DFT results

clean (100)-oriented MgO surface, surface Mg atom (bonded to H and 5 O; level with the adsorbate-free surface's top heavy atom; one of 2 alike) beside intact adsorbed SiH3(NMe2), surface coverage 0.71 nm⁻² by r2SCAN+rVV10 → d(Mg–H) 2.01 angstrom, length of the shortest magnesium–oxygen bond 2.03 angstrom, maximum bond distance r_max(Mg–O) 2.20 angstrom